Task: estimate the r²SCAN+rVV10 result for Fm-3m PaAs(100) on P63/m LaBr3(10-11) (remark: this method failed a lab check: work of separation).
Answer: work of separation 0.58 J/m²

Task: estimate the r²SCAN+rVV10 result for TiC (100) on a TiSi2 (111) (Fddd) substrate.
Answer: work of separation 1.87 J/m², shortest distance across 1.84 Å and contact potential 0.02 eV

Q: What does r²SCAN+rVV10 give for Sc2O3 (100) on a ZrGeO4 (001) substrate?
A: The work of separation is 1.68 J/m², the shortest distance across is 2.02 Å and the interface dipole is -0.55 eV.

Task: estimate the r²SCAN+rVV10 with HSE06 band edges result for the GdAlO3 (001)/LiCl (100) heterojunction (remark: 4f levels left out).
Answer: valence offset (film less substrate) 0.49 eV and conduction offset (film less substrate) -0.56 eV

Task: estimate the r²SCAN+rVV10 result for C-terminated WC (0001) (tungsten carbide type) covered by Au (111).
Answer: work of separation 2.36 J/m², work of adhesion (at most twice the metal's surface energy) 2.36 J/m², contact angle 22 degrees and spacing 2.08 Å

Task: estimate the r²SCAN+rVV10 result for SrPd2 (111) on an Ir (111) substrate.
Answer: work of separation 2.95 J/m², shortest distance across 2.72 Å and contact potential -2.66 eV

Task: estimate the r²SCAN+rVV10 with HSE06 band edges result for single-layer MoSe2 supported on Au (111) (remark: this method failed a lab check: a barrier's change between two contacts, against spectra).
Answer: electron barrier 0.737 eV and hole barrier 1.068 eV

Q: What does HSE06+SOC give for the Si0.5625Ge0.40625Sn0.03125–Si heterointerface (substrate: Si0.09375Ge0.90625(001))?
A: The electron barrier from the first layer into the second is -0.413 eV, the hole barrier from the first layer into the second is 0.211 eV, the computed first layer's gap is 0.729 eV and the computed second layer's gap is 0.527 eV.